First-principles data

## Ni₂AlSi₂Ge [P2₁]
HSEsol+SOC results
remark: doubtful: it includes the strain energy of another functional's geometry
enthalpy of mixing ΔH_mix from the C2221 end members Ni₂AlGe₃ and Ni₂AlSi₃: 4.766 meV atom⁻¹